Computed values

tetragonal intermetallic Nb2CoIr9 [P4/mmm, no. 123]
functional: DFT (r2SCAN)
net magnetization: 0.00 μ_B/atom

monoclinic intermetallic ScMgAu4 [C2/m, no. 12]
functional: DFT (r2SCAN)
ħω_p: 5.55 eV
root-mean-square Fermi velocity: 7.25 ×10⁵ m/s
ρλ: 12.1 ×10⁻¹⁶ Ω m²
minimum plasma frequency: 5.23 eV
highest plasma frequency ωp in any direction: 5.88 eV
product of resistivity and electron mean free path along the most favourable axis: 10.7 ×10⁻¹⁶ Ω m²

monoclinic yttrium cobalt carbide (YCoC2) [Cc, no. 9]
functional: DFT (r2SCAN)
g(EF): 0.19 per eV per atom

triclinic C12H11NO3 [P-1, no. 2]
functional: r²SCAN+rVV10
effective mass of electrons: 6.40 m_e

tetragonal intermetallic Ni5Zn4Ga [P4/mmm, no. 123]
functional: DFT (r2SCAN)
V/N: 11.7 Å³/atom

monoclinic Bi2AgS3F [P21/m, no. 11]
functional: DFT (r2SCAN)
E_form: -0.74 eV atom⁻¹

Sc2InAl [I4/mmm]
functional: DFT (r2SCAN)
ε2 at 3 eV excluding the intraband (Drude) term: 15
ε2 at 5 eV excluding the intraband (Drude) term: 11

La4SbAsSe2 [P2/m]
functional: r²SCAN+rVV10
volume-specific absorption cross-section σ_abs/V of a small sphere in H₂O (400–700 nm): 10 μm²/μm³
volume-specific absorption cross-section σ_abs/V of a small sphere in H₂O (700–1350 nm): 18 μm²/μm³

tetragonal intermetallic LaNi2GaSn [P4/nmm, no. 129]
functional: DFT (r2SCAN)
Sn 5p PDOS at EF (states/eV/Sn atom): 0.61

orthorhombic cobalt tantalum telluride (CoTaTe4) [Pmn21, no. 31]
functional: r²SCAN+rVV10
ħω_p: 0.97 eV
root-mean-square Fermi velocity: 2.58 ×10⁵ m/s
ρλ: 150 ×10⁻¹⁶ Ω m²
minimum plasma frequency: 0.67 eV
highest plasma frequency ωp in any direction: 1.29 eV
product of resistivity and electron mean free path along the most favourable axis: 84.4 ×10⁻¹⁶ Ω m²

monoclinic intermetallic Sr3Mg2Al4 [C2/m, no. 12]
functional: DFT (r2SCAN)
Sr 4d PDOS at EF (states/eV/Sr atom): 0.49
Al 3p PDOS at EF (states/eV/Al atom): 0.57

CaIn5 [Immm]
functional: DFT (r2SCAN)
C44: 17.5 GPa
C55: 12.9 GPa
C66: 11.4 GPa

monoclinic sodium thallium indium chloride (NaTlInCl3) [P21/m, no. 11]
functional: r²SCAN+rVV10
hole eff. mass (2° from c): 0.17 m_e
effective mass of holes in the b direction: 2.3 m_e
m* of holes at 2° from the normal to (100): 2.7 m_e

Sr5(BO3)3Cl [C2221]
functional: r²SCAN + spin-orbit coupling
spin-orbit-induced spin splitting in the valence band: 1 meV
CB spin splitting: 0.00 meV

orthorhombic intermetallic Dy6Ni2Sn [Immm, no. 71]
functional: DFT (r2SCAN)
remark: metallic, and in good metals electrons carry most of the heat
Pugh's ratio B/G: 2.43
vl: 3.25 km s⁻¹
sound velocity vT (shear mode): 1.67 km s⁻¹
mean sound velocity vm: 1.87 km s⁻¹
characteristic Debye temperature Θ: 190 K
minimum lattice thermal conductivity: 0.43 W/(m·K)

C6H9NO6 [Cc]
functional: r²SCAN+rVV10 shifted to the HSE06 gap
n(0): 1.60
optical dielectric constant: 2.57
refractive index at a wavelength of 589 nm: 1.62
birefringence Δn at long wavelengths: 0.070
refractive-index anisotropy at 589 nm: 0.073
Abbe value: 66

monoclinic C16H12CoN6S2 [C2/c, no. 15]
functional: r²SCAN+rVV10
electron effective mass mn* (density of states): 9.1 m_e
NC (300 K): 6.9e+20 cm^-3
energy of the next same-spin conduction band above the lowest conduction band: 0.00 eV
separation between Ec↑ and Ec↓: 1.14 eV
hole effective mass mh*: 34 m_e
density-of-states mass md* for holes: 7.7 m_e

trigonal MnZnSr2O2S2 [P3m1, no. 156]
functional: hybrid DFT (HSE06)
theoretical band gap Eg: 3.26 eV

orthorhombic Rb4OF2 [Pbam, no. 55]
functional: r²SCAN+rVV10
effective mass of electrons: 0.46 m_e

tetragonal intermetallic BaRhIrGa2 [I-4m2, no. 119]
functional: DFT (r2SCAN)
ħω_p: 2.37 eV
root-mean-square Fermi velocity: 4.34 ×10⁵ m/s
ρλ: 43.1 ×10⁻¹⁶ Ω m²
minimum plasma frequency: 2.16 eV
highest plasma frequency ωp in any direction: 2.47 eV
product of resistivity and electron mean free path along the most favourable axis: 41.5 ×10⁻¹⁶ Ω m²

monoclinic Sr5Ba2B4S13 [C2/c, no. 15]
functional: DFT (r2SCAN)
C11: 68.7 GPa
C12: 24.3 GPa
C13: 22.0 GPa
C22: 64.0 GPa
C23: 24.1 GPa
C33: 70.1 GPa

orthorhombic intermetallic Ba2Ag4In5 [Fmmm, no. 69]
functional: DFT (r2SCAN)
C11: 68.9 GPa
C12: 33.0 GPa
C13: 42.3 GPa
C22: 60.9 GPa
C23: 44.6 GPa
C33: 77.4 GPa

orthorhombic intermetallic BaSnBi2 [Cmcm, no. 63]
functional: r²SCAN+rVV10
V/N: 34.5 Å³/atom

orthorhombic WCoO3F2 [Cmcm, no. 63]
functional: r²SCAN+U
C11: 265 GPa
C12: 76.4 GPa
C13: 70.3 GPa
C22: 149 GPa
C23: 88.5 GPa
C33: 117 GPa